{"compound": "Ca11MoC24", "space_group": "Pm", "method": "r2SCAN meta-GGA", "ρ_calc [g/cm^3]": 2.48, "energy above the lowest-energy combination of other phases [meV atom⁻¹]": 143, "atomization energy per atom [eV atom⁻¹]": 5.95, "electronic density of states at the Fermi level N(EF) [per eV per atom]": 0.13}
{"compound": "LiMgScTe3", "space_group": "P-31m", "method": "r2SCAN+rVV10", "shear modulus G [GPa]": 28, "elastic modulus (E) [GPa]": 71}
{"compound": "Li12Fe16SiO32", "space_group": "P-43m", "method": "r2SCAN+U", "K0 [GPa]": 129}
{"compound": "(211) Pt8Al surface", "space_group": "I4/mmm", "method": "r2SCAN meta-GGA", "work function [eV]": 5.1}
{"compound": "CdZn4Te4S", "space_group": "Imm2", "method": "r2SCAN+rVV10", "net magnetic moment μ [μ_B/atom]": 0.0}
{"compound": "(010) SiSe surface", "space_group": "Cmc2_1", "method": "r2SCAN+rVV10", "IP [eV]": 5.0}
{"compound": "Ta5Mo5S2", "space_group": "Immm", "method": "r2SCAN+rVV10", "calculated E_gap [eV]": 0.0}
{"compound": "TaTe2", "space_group": "C2/m", "method": "r2SCAN+D4", "shear modulus G [GPa]": 24, "elastic modulus (E) [GPa]": 60}
{"compound": "chalcopyrite-ordered InGaAs2", "system": "neutral In vacancy", "method": "r2SCAN meta-GGA", "M_tot(with vacancy) − M_tot(pristine) [μ_B]": 1.6}
{"compound": "RhTi3V4S14", "space_group": "P3", "method": "r2SCAN meta-GGA", "formation energy from the elements [eV atom⁻¹]": -1.2}
{"compound": "Ca4MgTeSe4", "space_group": "I4/m", "method": "r2SCAN+rVV10", "static relative permittivity εr screening a point charge": 14.6}
{"compound": "ScNb2Tc2", "space_group": "I4/mmm", "method": "r2SCAN meta-GGA", "net magnetic moment μ [μ_B/atom]": 0.0}